Q: What does DFT (r2SCAN) give for Pd6Sb2As in P-62m?
A: The interband ε2 (3 eV) is 9.6 and the interband ε2 (5 eV) is 6.6.

Q: What does DFT (r2SCAN) give for Ag₃Pt₂Sc₄ in P3̄m1, no. 164?
A: The interband ε2 (0.5 eV) is 76, the interband ε2 (0.75 eV) is 69, the interband ε2 (1 eV) is 43, the interband ε2 (1.25 eV) is 25, the interband ε2 (1.5 eV) is 19 and the interband ε2 (2 eV) is 11.

Q: What does DFT (r2SCAN) give for SrLaIr4 in F-43m?
A: The interband ε2 (0.5 eV) is 55, the interband ε2 (0.75 eV) is 63, the interband ε2 (1 eV) is 51, the interband ε2 (1.25 eV) is 62, the interband ε2 (1.5 eV) is 62 and the interband ε2 (2 eV) is 31.

Task: estimate the DFT (r2SCAN) result for Ag₇Pt₃ in C2/m, no. 12.
Answer: interband ε2 (3 eV) 10 and interband ε2 (5 eV) 4.5

Task: estimate the DFT (r2SCAN) result for Pt₂RhTa in I4/mmm, no. 139.
Answer: interband ε2 (3 eV) 33 and interband ε2 (5 eV) 10

Q: What does DFT (r2SCAN) give for Ca₂GeN₂ in P4₂/mbc, no. 135?
A: The interband ε2 (3 eV) is 3.0 and the interband ε2 (5 eV) is 6.0.

Q: What does DFT (r2SCAN) give for Al₄Pt₄Th₃ in Immm, no. 71?
A: The interband ε2 (0.5 eV) is 90, the interband ε2 (0.75 eV) is 48, the interband ε2 (1 eV) is 29, the interband ε2 (1.25 eV) is 22, the interband ε2 (1.5 eV) is 21 and the interband ε2 (2 eV) is 18.

Task: estimate the DFT (r2SCAN) result for Cu₂In in Fd3̄m, no. 227.
Answer: interband ε2 (3 eV) 9.4 and interband ε2 (5 eV) 6.8

Q: What does r2SCAN+rVV10 give for AuSe₂Y₃ in Immm, no. 71?
A: The interband ε2 (0.5 eV) is 29, the interband ε2 (0.75 eV) is 16, the interband ε2 (1 eV) is 12, the interband ε2 (1.25 eV) is 9.4, the interband ε2 (1.5 eV) is 10 and the interband ε2 (2 eV) is 8.4.

Q: What does DFT (r2SCAN) give for Au5InSi in P4/mmm?
A: The interband ε2 (3 eV) is 8.6 and the interband ε2 (5 eV) is 5.1.

Q: What does DFT (r2SCAN) give for Cu₃GaSn₄Sr₂ in P4̄m2, no. 115?
A: The interband ε2 (0.5 eV) is 53, the interband ε2 (0.75 eV) is 26, the interband ε2 (1 eV) is 16, the interband ε2 (1.25 eV) is 11, the interband ε2 (1.5 eV) is 13 and the interband ε2 (2 eV) is 18.

Task: estimate the DFT (r2SCAN) result for GaLa₄OZn in Cmcm, no. 63.
Answer: interband ε2 (0.5 eV) 18, interband ε2 (0.75 eV) 32, interband ε2 (1 eV) 35, interband ε2 (1.25 eV) 35, interband ε2 (1.5 eV) 27 and interband ε2 (2 eV) 18

Q: What does DFT (r2SCAN) give for Au₂CuMg in P4/mmm, no. 123?
A: The interband ε2 (3 eV) is 7.3 and the interband ε2 (5 eV) is 4.3.

Task: estimate the DFT (r2SCAN) result for Ca₂Ga₂Ir in C2/c, no. 15.
Answer: interband ε2 (3 eV) 7.8 and interband ε2 (5 eV) 6.2

Q: What does DFT (r2SCAN) give for MoPd₁₂Zn₃ in P4/mmm, no. 123?
A: The interband ε2 (3 eV) is 15 and the interband ε2 (5 eV) is 5.6.

Task: estimate the DFT (r2SCAN) result for GaIr₂Y₄ in R3̄m, no. 166.
Answer: interband ε2 (0.5 eV) 47, interband ε2 (0.75 eV) 37, interband ε2 (1 eV) 28, interband ε2 (1.25 eV) 23, interband ε2 (1.5 eV) 18 and interband ε2 (2 eV) 11

Task: estimate the DFT (r2SCAN) result for Pd₅Sr₂Zn₅ in Pmmm, no. 47.
Answer: interband ε2 (3 eV) 6.9 and interband ε2 (5 eV) 4.1

Q: What does DFT (r2SCAN) give for CRu₃Zr in Pm3̄m, no. 221?
A: The interband ε2 (3 eV) is 42 and the interband ε2 (5 eV) is 12.

Task: estimate the DFT (r2SCAN) result for HfTi4Ta3N8 in R-3m.
Answer: interband ε2 (3 eV) 2.3 and interband ε2 (5 eV) 4.4

Task: estimate the DFT (r2SCAN) result for Hf₂SnTa in P4/mmm, no. 123.
Answer: interband ε2 (3 eV) 17 and interband ε2 (5 eV) 12

Q: What does r2SCAN+rVV10 give for Ag₂Ba₃Bi₄ in C2/m, no. 12?
A: The interband ε2 (0.5 eV) is 34, the interband ε2 (0.75 eV) is 33, the interband ε2 (1 eV) is 20, the interband ε2 (1.25 eV) is 17, the interband ε2 (1.5 eV) is 15 and the interband ε2 (2 eV) is 14.

Task: estimate the DFT (r2SCAN) result for Ge₄Pd₄Y₃ in Immm, no. 71.
Answer: interband ε2 (3 eV) 8.5 and interband ε2 (5 eV) 7.8

Task: estimate the DFT (r2SCAN) result for Ga₂Ge₂InRhSc₃ in Amm2, no. 38.
Answer: interband ε2 (3 eV) 18 and interband ε2 (5 eV) 9.5

Q: What does DFT (r2SCAN) give for Ni3Te4 in C2/m?
A: The interband ε2 (0.5 eV) is 116, the interband ε2 (0.75 eV) is 69, the interband ε2 (1 eV) is 49, the interband ε2 (1.25 eV) is 33, the interband ε2 (1.5 eV) is 23 and the interband ε2 (2 eV) is 14.